Calculated properties

Q: What does LAK on r²SCAN geometries give for an In atom (bonded to 5 O; 3.44 Å from the defect) at interstitial H (charge -1; as H on metal; nearest metals Ga at 1.6 Å, Zn at 1.7 Å, In at 3.3 Å, Ga at 3.4 Å and In at 3.4 Å) in low-density amorphous structure of InGaZnO$_4$ at 5.24 grams per cubic centimetre (remark: such values missed their lab check, which had only other elements; a learned potential made the glass; usually not the lowest form at this charge)?
A: The C_Q (e²qQ/h) of ¹¹⁵In is -283 MHz.